First-principles data

Compound  System  Theory  Remark  ΔE relative to the polar Pca2_1 phase [meV per formula unit]
antipolar orthorhombic (Pbca) ZrO2 where Al occupies 6.25% of the cation sites and the O sublattice has 1.56% compensating and 3.12% uncompensated vacancies  σ = 0, single SQS configuration, Zr30Al2O61  LDA  not checked against measurements  17.4
La/F co-doped o-HfO2 (nonpolar Pbcn, La on 12.5% of cation sites, F on 6.25% of anion sites)  σ = 0, single SQS configuration, Hf28La4O60F4  GGA-PBEsol  not checked against measurements  37.7